DFT results

CuGa4Sr [No. 63]; r2SCAN; copper 3d occupation number per atom: 9.7; DOS-weighted average of E − E_F over occupied Cu 3d states: -3.80 eV; gallium 4s occupation number per atom: 1.3; DOS-weighted average of E − E_F over occupied Ga 4s states: -5.95 eV; gallium 4p occupation number per atom: 2.2; DOS-weighted average of E − E_F over occupied Ga 4p states: -3.18 eV
LaNi2ScSi2 [No. 164]; r2SCAN; nickel 3d occupation number per atom: 8.8; DOS-weighted average of E − E_F over occupied Ni 3d states: -2.01 eV; silicon 3p occupation number per atom: 3.2; DOS-weighted average of E − E_F over occupied Si 3p states: -2.75 eV
Ge2RuY3 [No. 62]; r2SCAN; yttrium 4d occupation number per atom: 2.0; DOS-weighted average of E − E_F over occupied Y 4d states: -1.91 eV; ruthenium 4d occupation number per atom: 7.5; DOS-weighted average of E − E_F over occupied Ru 4d states: -2.01 eV; germanium 4s occupation number per atom: 1.4; DOS-weighted average of E − E_F over occupied Ge 4s states: -8.47 eV
LaPdZn [No. 189]; r2SCAN; zinc 3d occupation number per atom: 10; DOS-weighted average of E − E_F over occupied Zn 3d states: -7.22 eV
CaCl6Sr2 [No. 136]; r2SCAN+rVV10; chlorine 3p occupation number per atom: 5.8; occupied Cl 3p band centre relative to the VBM: -1.06 eV
EuNa8Sn6 [No. 11]; r2SCAN; europium 5d occupation number per atom: 1.7; DOS-weighted average of E − E_F over occupied Eu 5d states: -2.52 eV; europium 4f occupation number per atom: 6.9; DOS-weighted average of E − E_F over occupied Eu 4f states: -0.27 eV; tin 5s occupation number per atom: 1.5; DOS-weighted average of E − E_F over occupied Sn 5s states: -7.08 eV
Ba2Fe4Nd2O11 [No. 65]; r2SCAN+U; oxygen 2p occupation number per atom: 5.2; occupied O 2p band centre relative to the VBM: -2.55 eV
GeHf4N2Sn [No. 187]; r2SCAN; hafnium 5d occupation number per atom: 2.8; DOS-weighted average of E − E_F over occupied Hf 5d states: -3.52 eV; tin 5s occupation number per atom: 1.3; DOS-weighted average of E − E_F over occupied Sn 5s states: -8.22 eV; tin 5p occupation number per atom: 2.7; DOS-weighted average of E − E_F over occupied Sn 5p states: -3.92 eV
AlHf2Ni4Si3 [No. 115]; r2SCAN; silicon 3p occupation number per atom: 3.1; DOS-weighted average of E − E_F over occupied Si 3p states: -4.08 eV
CeN2PaTe [No. 107]; r2SCAN; cerium 5d occupation number per atom: 1.5; occupied Ce 5d band centre relative to the VBM: -3.94 eV; cerium 4f occupation number per atom: 1.2; occupied Ce 4f band centre relative to the VBM: -0.54 eV; protactinium 6d occupation number per atom: 2.0; occupied Pa 6d band centre relative to the VBM: -4.40 eV
HO7RbS2 [No. 14]; r2SCAN; rubidium 4p occupation number per atom: 6.0; occupied Rb 4p band centre relative to the VBM: -7.54 eV; hydrogen 1s occupation number per atom: 0.4; occupied H 1s band centre relative to the VBM: -8.73 eV; sulfur 3p occupation number per atom: 1.4; occupied S 3p band centre relative to the VBM: -6.33 eV
In2P2Sr [No. 194]; r2SCAN+rVV10; indium 5s occupation number per atom: 1.1; occupied In 5s band centre relative to the VBM: -6.29 eV; indium 5p occupation number per atom: 1.8; phosphorus 3p occupation number per atom: 4.2; occupied P 3p band centre relative to the VBM: -3.00 eV
Li3O8PdTl3 [No. 166]; r2SCAN; thallium 6s occupation number per atom: 0.8; occupied Tl 6s band centre relative to the VBM: -5.34 eV; thallium 6p occupation number per atom: 0.7; occupied Tl 6p band centre relative to the VBM: -3.28 eV; palladium 4d occupation number per atom: 7.9; occupied Pd 4d band centre relative to the VBM: -3.54 eV
Al2Ti3V [No. 65]; r2SCAN; titanium 3d occupation number per atom: 3.0; DOS-weighted average of E − E_F over occupied Ti 3d states: -1.58 eV; vanadium 3d occupation number per atom: 3.9; DOS-weighted average of E − E_F over occupied V 3d states: -1.37 eV; aluminum 3p occupation number per atom: 2.5; DOS-weighted average of E − E_F over occupied Al 3p states: -2.85 eV
LaGeF [Cmcm]; r2SCAN; lanthanum 5d occupation number per atom: 1.6; DOS-weighted average of E − E_F over occupied La 5d states: -3.90 eV; lanthanum 4f occupation number per atom: 0.2; DOS-weighted average of E − E_F over occupied La 4f states: -3.03 eV; germanium 4s occupation number per atom: 1.3; DOS-weighted average of E − E_F over occupied Ge 4s states: -8.75 eV
C11H13ClF3N3O4S3 [No. 9]; r2SCAN+rVV10; carbon 2p occupation number per atom: 2.7; occupied C 2p band centre relative to the VBM: -5.77 eV; hydrogen 1s occupation number per atom: 0.6; occupied H 1s band centre relative to the VBM: -6.30 eV; oxygen 2p occupation number per atom: 4.8; occupied O 2p band centre relative to the VBM: -3.89 eV
AgBiO4Zn [No. 74]; r2SCAN; zinc 3d occupation number per atom: 9.9; DOS-weighted average of E − E_F over occupied Zn 3d states: -5.06 eV; oxygen 2p occupation number per atom: 5.0; DOS-weighted average of E − E_F over occupied O 2p states: -3.36 eV
AuCdRbSe2 [No. 67]; r2SCAN+rVV10; rubidium 4p occupation number per atom: 6.0; occupied Rb 4p band centre relative to the VBM: -11.09 eV; cadmium 4d occupation number per atom: 10; occupied Cd 4d band centre relative to the VBM: -8.23 eV; gold 5d occupation number per atom: 9.6; occupied Au 5d band centre relative to the VBM: -3.08 eV
In2Pt9Sb [No. 123]; r2SCAN; antimony 5s occupation number per atom: 1.7; DOS-weighted average of E − E_F over occupied Sb 5s states: -10.20 eV; antimony 5p occupation number per atom: 2.9; DOS-weighted average of E − E_F over occupied Sb 5p states: -5.96 eV
Y3Ni2Ga4 [C2/m]; r2SCAN; gallium 4p occupation number per atom: 2.4; DOS-weighted average of E − E_F over occupied Ga 4p states: -2.43 eV
GaNi2O4 [No. 227]; r2SCAN+U; nickel 3d occupation number per atom: 8.1; DOS-weighted average of E − E_F over occupied Ni 3d states: -3.05 eV; gallium 4s occupation number per atom: 0.5; DOS-weighted average of E − E_F over occupied Ga 4s states: -6.54 eV; gallium 4p occupation number per atom: 0.7; DOS-weighted average of E − E_F over occupied Ga 4p states: -4.59 eV
MnSi2 [No. 123]; r2SCAN; manganese 3d occupation number per atom: 6.2; DOS-weighted average of E − E_F over occupied Mn 3d states: -2.35 eV; silicon 3p occupation number per atom: 2.8; DOS-weighted average of E − E_F over occupied Si 3p states: -4.87 eV
Hf5IrZn4 [No. 123]; r2SCAN; hafnium 5d occupation number per atom: 3.4; DOS-weighted average of E − E_F over occupied Hf 5d states: -2.44 eV; iridium 5d occupation number per atom: 8.0; DOS-weighted average of E − E_F over occupied Ir 5d states: -3.65 eV; zinc 3d occupation number per atom: 9.9; DOS-weighted average of E − E_F over occupied Zn 3d states: -7.62 eV
GaMnPt6 [No. 123]; r2SCAN; manganese 3d occupation number per atom: 5.5; DOS-weighted average of E − E_F over occupied Mn 3d states: -2.90 eV; platinum 5d occupation number per atom: 9.0; DOS-weighted average of E − E_F over occupied Pt 5d states: -3.49 eV; gallium 4s occupation number per atom: 1.2; DOS-weighted average of E − E_F over occupied Ga 4s states: -7.13 eV
CoCs2Se2 [No. 72]; r2SCAN+rVV10; cesium 5p occupation number per atom: 6.0; occupied Cs 5p band centre relative to the VBM: -8.94 eV; cobalt 3d occupation number per atom: 7.5; occupied Co 3d band centre relative to the VBM: -2.16 eV; selenium 4p occupation number per atom: 5.2; occupied Se 4p band centre relative to the VBM: -2.00 eV
Yb2(C2O4)(HPO3)2·4H2O [No. 2]; r2SCAN; carbon 2p occupation number per atom: 1.9; occupied C 2p band centre relative to the VBM: -6.31 eV; phosphorus 3p occupation number per atom: 1.5; occupied P 3p band centre relative to the VBM: -5.14 eV; oxygen 2p occupation number per atom: 4.9; occupied O 2p band centre relative to the VBM: -2.99 eV
B2Mn5MoW2 [No. 127]; r2SCAN; boron 2p occupation number per atom: 2.8; DOS-weighted average of E − E_F over occupied B 2p states: -4.20 eV
BaAuSb2 [Cmcm]; r2SCAN+rVV10; antimony 5p occupation number per atom: 3.9; DOS-weighted average of E − E_F over occupied Sb 5p states: -2.98 eV
Ca4SbSi [No. 123]; r2SCAN; silicon 3p occupation number per atom: 4.5; DOS-weighted average of E − E_F over occupied Si 3p states: -1.88 eV; antimony 5s occupation number per atom: 1.8; DOS-weighted average of E − E_F over occupied Sb 5s states: -9.86 eV; antimony 5p occupation number per atom: 5.0; DOS-weighted average of E − E_F over occupied Sb 5p states: -3.01 eV
C15 Laves phase BaPd2 [Fd-3m]; r2SCAN; barium 5p occupation number per atom: 5.9; DOS-weighted average of E − E_F over occupied Ba 5p states: -14.12 eV; palladium 4d occupation number per atom: 9.5; DOS-weighted average of E − E_F over occupied Pd 4d states: -2.85 eV
Ga4NiPd2Y [No. 166]; r2SCAN; yttrium 4d occupation number per atom: 2.1; DOS-weighted average of E − E_F over occupied Y 4d states: -2.21 eV; nickel 3d occupation number per atom: 8.9; DOS-weighted average of E − E_F over occupied Ni 3d states: -2.01 eV; palladium 4d occupation number per atom: 9.2; DOS-weighted average of E − E_F over occupied Pd 4d states: -3.82 eV
CrPa8S17 [No. 12]; r2SCAN; chromium 3d occupation number per atom: 4.7; DOS-weighted average of E − E_F over occupied Cr 3d states: -3.14 eV; protactinium 6d occupation number per atom: 2.4; protactinium 5f occupation number per atom: 1.8; DOS-weighted average of E − E_F over occupied Pa 5f states: -1.57 eV; sulfur 3p occupation number per atom: 4.4